Computed values

We ran r2SCAN on YZnZr (Cmcm) and found that its permittivity at 633 nm (ε1) is 2.9 and its permittivity at 633 nm (ε2) is 19.